First-principles data

Formula & Space group & Case & Theory & Remark & Result \\
\hline
wurtzite gallium nitride & - & Li$_{\mathrm{Ga}}$–As$_{\mathrm{N}}$ complex, charge +1, spin 1/2, about C1 symmetry, nucleus: Ga with 3 N at 1.91 to 1.94 Å and 1 As at 2.46 Å, 2.46 Å from the atom with the most spin & hybrid DFT (HSE06) & a lower, rearranged state exists & quadrupole coupling eQVzz/h of ⁶⁹Ga 31.1 MHz; field-gradient asymmetry η 0.39; net spin on the atom (in its Voronoi cell) 0.052 electrons; net s spin on the atom (in its PAW sphere) 0.003 electrons; net p spin on the atom (in its PAW sphere) 0.022 electrons; net d spin on the atom (in its PAW sphere) 0.008 electrons \\
β-Ga2O3 & C2/m & Fe on Ga's site next to Sn on Ga's site, charge +1, spin 5/2, on the Ga site with 6 O at a mean 2.00 Å and the Ga site with 6 O at a mean 2.00 Å, about C1 symmetry, nucleus: Ga with 4 O at 1.83 to 1.86 Å, 3.26 Å from the atom with the most spin & PBEsol on HSE06 geometries & - & quadrupole coupling eQVzz/h of ⁶⁹Ga 14.0 MHz; net spin on the atom (in its Voronoi cell) 0.009 electrons \\